DFT results

Compound; Symmetry; System; Theory; Result; experimental value
monoclinic TiAu₄; No. 12; substitutional arsenic on the gold site (As_Au), 1 in 24; vdW-DF-cx; density of states within about 0.4 eV of the Fermi energy 0.596 states/eV per atom; -
tetragonal CaTiO₃; No. 140; -; HSE06 hybrid DFT; "unit-cell parameter a 5.362 Å; c 7.754 Å; density 4.051 g/cm3; mean NN distance 2.039 Å; average distance from Ti to its 6 nearest neighbors 1.941 Å"; "a = 5.498, c = 7.783 Å (tetragonal I4/mcm, high-temperature phase, above 1498 K transition); CaTiO3 (orthorhombic, Pnma): density 4.1 g/cm³"
triclinic Ir₃Zn₇; No. 2; substitutional aluminum on the zinc site (Al_Zn) (site 4 of 4), 1 in 21; SCAN+rVV10; density of states within about 0.4 eV of the Fermi energy 0.319 states/eV per atom; -
monoclinic Zr₂RhAu₆; No. 12; (001) surface plane, 6.2 Å film; r2SCAN meta-GGA; "mean NN distance 2.814 Å; film thickness t from the outermost nuclear positions 4.481 Å; minimum distance between any two atoms 2.697 Å"; -